Simulation summary

crystal, symmetry, system, functional, result
BaSrSn2Se4, P2/m, "P substituting for Se (next to 1 Ba, 3 Sn and 2 Sr), 1 in 16", SevenNet-0 (machine-learned potential), substitution energy 1.08 eV
Ba2SrPd, Immm, -, PET-MAD-S 1.6 (machine-learned potential), formation energy -0.35 eV/atom
RbKCaH4, I4mm, "(100) surface, 8.8 Å film", r²SCAN, surface energy 0.30 J/m2
Ba4O3, P-43m, "Ca atom occupying a Ba lattice site (Ca_Ba), 1 in 16", LDA, calculated widest gap near the Fermi level 0.745 eV; calculated gap between filled and empty levels 0.113 eV